First-principles data

amorphous Al2O3 with 7.2 OH/nm², reaction OH* + ethanedithiol → C2H5S2* + H2O (ethanedithiol = 1,2-ethanedithiol), surface cell area 1.11 nm², p = 10 Pa by transition-state theory on r2SCAN+rVV10 (remark: this method missed its lab check on sticking probabilities; one patch of a glass that a learned potential made; the slab has a lower form) => base-10 logarithm of the per-site net rate in s⁻¹ at 150 °C, assuming no competing reactions 2.8, base-10 logarithm of the per-site net rate in s⁻¹ at 250 °C, assuming no competing reactions 1.8, base-10 logarithm of the per-site net rate in s⁻¹ at 350 °C, assuming no competing reactions 1.1, base-10 logarithm of the per-site net rate in s⁻¹ at 450 °C, assuming no competing reactions 0.7
OH-terminated 4H-SiC(0001) (one OH per surface Si atom), B atom (bonded to 3 F, and to O of the surface) of intact adsorbed BF3, coverage = 1.02/nm2 by r2SCAN on r2SCAN+rVV10 geometries (remark: an idealized termination) => Bader atomic charge q(B) in the electronic ground state 2.46 e, Bader atomic charge q(B) in the core-hole final state, hole charge counted 2.33 e, change in adsorbate Bader electron population from the ground state to the core-hole state (overestimates electron transfer) 0.40
CH3CC* ⟶ CH2CC* + H* at the Ni-terminated (100) facet of δ-phase Ni2Si (lattice constants b < a < c) by RPBE//rev-vdW-DF2 (remark: not checked against measurements) => ΔEr (each adsorbed species calculated separately) 0.76 eV
OH-covered wurtzite CoO(0001) (5.7 bridging OH/nm²) as a model for the native oxide on Co, reaction [C2H3O2]* + Ru(tmm)(CO)3 → [C2H3O2]Ru(tmm)(CO)2* + CO (Ru(tmm)(CO)3 = tricarbonyl(trimethylenemethane)ruthenium) at a full inhibitor layer of acetic acid (bound by AcOH + OH* → C2H3O2* + H2O; 5.7 per nm²), surface cell area 1.40 nm², p = 10 Pa by transition-state theory on optB88-vdW//r2SCAN+rVV10 (remark: not checked against measurements; an unconfirmed saddle; this method nearly closes the oxide's gap; with estimated vibrations) => base-10 logarithm of the per-site net rate in s⁻¹ at 150 °C, assuming no competing reactions -19.2, base-10 logarithm of the per-site net rate in s⁻¹ at 250 °C, assuming no competing reactions -15.6, base-10 logarithm of the per-site net rate in s⁻¹ at 350 °C, assuming no competing reactions -13.2
N on O's site in amorphous In-Ga oxide (In:Ga = 1:1), at an O site originally bonded to Ga at 1.83 Å, In at 2.11 Å, In at 2.16 Å by HSE (remark: a learned potential made the glass; not checked against measurements, and a related check on crystals missed; one site in one model) => reaction energy Er for occupying the vacant O site from ½N2 (charge state going from 0 to -1, electron chemical potential at the CBM, negative if downhill) -0.07 eV, reaction energy Er for occupying the vacant O site from ½N2 (charge state going from +2 to -1, electron chemical potential at the CBM, negative if downhill) -0.86 eV
zinc-blende indium monophosphide, interstitial chlorine (Cl(i)), in the most stable geometry along its diffusion pathway by r²SCAN (remark: this method missed its lab check) => lowest principal value of the defect elastic dipole, q = +1, Fermi energy at the valence-band maximum (expansion positive) 6.3 eV, intermediate principal value of the elastic dipole tensor (positive = expansive) for charge state +1, Fermi level at the VBM 7.3 eV, elastic dipole tensor, max. principal value (q = +1, EF at VBM, > 0 for expansion) 19.7 eV
aqueous silicon nitride etch step in which water breaks the Si-N bond of the model cluster Si(NH2)2(OH)-NHSiH3 with the help of ethylene diamine, 3 added explicit waters, c(etchant) = 1 mol/L, along the associative path by LC-ωPBE-D3(BJ)/SMD//B3LYP-D4 (remark: this method missed its lab check; ωB97M-V's Si-N barriers are far below those from measured etch rates) => ΔG‡ at 25 °C (maximum rise in G from the reactants or any prior minimum) 59.9 kJ mol⁻¹, common logarithm of the transition-state theory (TST) rate per bond per second in 1 molar etchant at 25 °C 2.3
Σ21 (541)[-111] symmetric tilt grain boundary in diamond-cubic Si by HSE (remark: from thin grains and few k-points, so it can be tenths of an eV off; the cell has a built-in field; may depend on the cell's size) => calculated band-gap energy 1.41 eV, topmost occupied level with respect to the bulk VBM -0.05 eV, lowest unoccupied state relative to the bulk CB minimum 0.22 eV
Hf(NMe2)4 adsorbed on Si0.5Ge0.5(100), with OH on each dimer's Si and H on its Ge, on alternate sides of the row, coverage 0.82 per nm², reacted: HfC8H25N4 (with H from the surface, on O) by r2SCAN+rVV10 (remark: not checked against measurements; one random arrangement of the alloy; other products may be lower) => reactive adsorption energy from the gas (negative if exothermic) -2.48 eV
wurtzite aluminium nitride [No. 186], aluminum-vacancy-assisted migration of aluminum-site iron, path: the lowest for long-range travel within one plane, charge -3 by HSE (remark: a rival form or path lies close; not checked against measurements) => migration volume ΔVm = ∂Em/∂P -3.1 Å³
octafluorocyclobutane adsorbed on amorphous InGaZnO4 with 6.9 OH per nm², coverage 0.86 per nm², intact by r2SCAN+rVV10 (remark: one small patch, and a learned potential made the glass; the surface is metastable, as it has a lower form) => minimum nonbonded F(ads)···Ga(surf) distance 2.90 Å, largest-magnitude change in C-F bond length on adsorption (signed) 0.010 Å
bare Cu(111) slab, one impact of a neutral 50 eV Ar atom, at normal incidence, aiming point 0.1 Å from the highest Cu atom, line of incidence 0.10 Å from surface Cu and 1.36 Å from Cu at a depth of 2.1 Å, substrate at 0 K by r²SCAN (remark: not checked against measurements; a longer run might end differently; one trajectory, not a mean; too near zero to tell its sign) => E_final − E_initial (relaxed slab + outgoing species at rest vs. untouched slab + free projectile) 0.05 eV
tetragonal moly disilicide (MoSi2) [No. 139], self-supporting film (orientation (001), thickness 1.17 nm), 9-atomic-layer slab, both surfaces Si-terminated, unrelaxed spacing of 1.29 Å to the subsurface Mo layer, T = 300 K, transport along [110] by r²SCAN (remark: not checked against measurements) => ballistic conductance normalised to width 3.45 G₀/nm, Sharvin conductance per unit cross section GSh/A 0.228 ×10¹⁵ S/m², ballistic conductance per area normalized to the bulk value 2.03, electrical conductivity normalized to the bulk value for the same constant relaxation time 1.86
SiO2 (amorphous, Si:OH = 6:1, model formula Si36O75H6), reaction Si-OH + HCl → Si-Cl + H2O of one molecule with one Si-OH bond, at one 1.62 Å bond picked as typical, with the attacked Si bonded to 4 O, and the leaving O to 1 H and 1 Si at an angle of 114° to the bond, with the molecule beside it, before it reacts by r2SCAN+rVV10 (remark: the glass is a bond-switching model) => Bader charge on the attacked Si atom 3.25 e, q_Bader(leaving O) -1.46 e, QTAIM charge of the molecule's Cl atom -0.42 e, Bader charge q(H) of the transferred atom 0.42 e
gas-phase dissociative electron attachment e⁻ + SeMe2 → SeMe⁻ + CH3 by CCSD(T)//ωB97X-D3(BJ) (remark: not checked against measurements) => 0 K thermochemical threshold energy 0.89 eV
reaction Ni(acac)2(g) + 2 SiH3CH3(g) → NiSi2(s) + 2 CH3C(O)CHCCH2(g) + 2 HCHO(g) + 5 H2(g), acac: acetylacetonate by ωB97M(2) with measured sublimation enthalpies and rev-vdW-DF2's formation energy of the solid (remark: the same calculation in ωB97M-V missed its lab check) => reaction enthalpy at 298 K 6.24 eV
an isolated pair of neutral O and Fe atoms, lowest electronic state found, positive if the Fe end is positive by scalar-relativistic r2SCAN => μ at 0.4 Å separation -0.87 D, μ at 0.45 Å separation 0.17 D, μ at 0.5 Å separation -0.94 D, μ at 0.6 Å separation -1.88 D, μ at 0.7 Å separation -2.34 D, μ at 0.8 Å separation -2.40 D
dissociation of BN(C(CH3)(NCH3))(CH3)* into Me-amd* and B* on the Ru(10-15) surface, Me-amd: N,N'-dimethylacetamidinate by RPBE//rev-vdW-DF2 (remark: not checked against measurements) => ΔEr (each adsorbed species calculated separately) 0.16 eV
hydroxylated m-ZrO2(-111) slab carrying 4.5 bridging OH per nm², full inhibitor layer of acetic acid (bound by AcOH + OH* → C2H3O2* + H2O), A = 1.33 nm², θ = 4.5 molecules nm⁻² by r2SCAN+rVV10 => slab highest occupied molecular orbital (HOMO) energy, E − E_vac -5.70 eV, conduction-band edge of the slab with respect to the vacuum level -1.26 eV
phosphosilicate glass with one P to eight Si (modelled as Si32P4O74), reaction Si-O + H2 → Si-H + H-O of one molecule with one Si-O bond, at one 1.63 Å bond picked as typical, with the attacked Si bonded to 4 O, and the leaving O to 2 Si at an angle of 130° to the bond by rev-vdW-DF2 on r2SCAN+rVV10 geometries (remark: not checked against measurements; the glass is a bond-switching model) => ΔE(free molecule + empty glass → pre-reaction complex) -0.13 eV
gaseous CuF by PBE0-D3(BJ) => d_Cu-F (central atom-ligand bond) 1.744 Å, IAO partial charge of the central Cu atom 0.72 e, Bader partial charge on the Cu centre 0.69 e
gas-phase reaction Si5H12 + HF → Si(SiH3)3F + SiH4 by transition-state theory on CCSD(T)//PBE0-D3(BJ) (remark: not checked against measurements; the barrier from the reactants' complex may be much higher) => log10 of the effective first-order rate constant in s⁻¹ for 100 Pa of coreactant at 200 °C -16.3, log10 of the effective first-order rate constant in s⁻¹ for 100 Pa of coreactant at 300 °C -12.7, log10 of the effective first-order rate constant in s⁻¹ for 100 Pa of coreactant at 400 °C -10.1
the gas-phase dissociative electron attachment e⁻ + WF3(NH2) → WF3⁻ + NH2 by CCSD(T)//ωB97X-D3(BJ) (remark: not checked against measurements) => 0 K thermochemical threshold energy 2.51 eV
F_O defect in a-In-Ga-Zn-O with a cation ratio of In:Ga:Zn = 1:3:6, fourfold O site in the pristine host with Ga at 1.93 Å and Zn at 1.96, 1.99 and 2.05 Å, EF = EC, ½F2 and ½O2 as references by DD-PBE0 (remark: a learned potential made the glass; not checked against measurements; one site in one model) => formation energy of the defect in the +1 charge state -0.05 eV, formation energy of the defect in the -1 charge state 0.86 eV
otherwise uncovered germanium (001) surface with 2×1 periodicity, reaction BH* → B* + H* (decomposition of an adsorbed fragment; the group's H moves to a surface Ge atom that is bonded to its site) bridging neighbouring atoms of two dimers in one row (Ge and Ge), 2.56 nm² surface cell by r2SCAN+rVV10 (remark: not checked against measurements; other bonds change too; the surface rearranged as it relaxed) => net energy change on reaction, ΔE 0.80 eV
beta-trisilicon tetranitride [No. 176], oxygen–hydrogen complex (O(i)–H(i)), net charge +1 e by r²SCAN (remark: such values missed their lab check; the frozen core may make Si's shifts 10 to 20% too large) => ΔEB(Si 2p) w.r.t. perfect bulk (initial-state approx., 1 atom, 2.4 Å from defect center) 1.10 eV, ΔEB(Si 2p) w.r.t. perfect bulk (initial-state approx., 1 atom, 2.6 Å from defect center) 0.94 eV, ΔEB(Si 2p) w.r.t. perfect bulk (initial-state approx., 1 atom, 2.8 Å from defect center) 0.56 eV, ΔEB(Si 2p) w.r.t. perfect bulk (initial-state approx., 1 atom, 2.9 Å from defect center) 0.52 eV, ΔEB(Si 2p) w.r.t. perfect bulk (initial-state approx., 1 atom, 3.0 Å from defect center) 0.95 eV
H2Se/monolayer MoS2, freestanding, molecularly adsorbed at 0.72 per nm² by HSE06-D3//r2SCAN+rVV10 (remark: not checked against measurements) => adsorbate binding energy Eb (more negative = stronger binding) -0.31 eV
gaseous GeHMe, name: hydrido(methyl)germanium by binary-encounter-Bethe (BEB) theory on Hartree-Fock orbitals with an ωB97M-V threshold (remark: not checked against measurements) => maximum total ionisation cross section by electron impact 7.50 Å², incident electron energy at maximum ionization cross section 59 eV
Yb-doped zinc-blende GaN (16.7% of cations replaced), 0 GPa, Ga40Yb8N48 quasirandom supercell, single configuration by GGA-PBEsol (remark: not checked against measurements) => unit-cell edge length a 4.602 Å
S at the coincidence interface of Rh(111) with N-terminated TiN(111), one solute atom per 1.00 nm², matched at 16:13 surface cells, rotated by 13.9°, TiN strained by -0.4% and -0.4% by r²SCAN (remark: not checked against measurements; an idealized interface, with no sites tried inside the TiN) => ΔE_seg for the most stable segregation site, bulk Rh substitutional reference (negative = attractive) -1.29 eV
wurtzite beryllium monoxide [No. 186], hydrogen substituting for oxygen (H(O)), BTE-RTA, T = 300 K, n_def = 1 × 10^20 cm^-3, charge q = -1, H relaxed into a vacancy–H_i-like complex, phonon–electron scattering omitted by r2SCAN + T-matrix and Boltzmann transport (remark: this method missed its lab check on dopants that give free carriers; the defect's scattering is probably a little low) => cut-off frequency below which phonon modes account for 50% of the lattice heat conduction 7.6 THz, Λph at 50% cumulative κph 40 nm
the gas-phase dissociative ionization e⁻ + Ir(MeCp)(C4H6) → Ir(C4H6) + MeCp⁺ + 2 e⁻, ligand: butadiene by B2GP-PLYP-D3(BJ)//ωB97X-D3(BJ) (remark: not checked against measurements; a ground state's spin is unsure) => 0 K thermochemical threshold energy 13.63 eV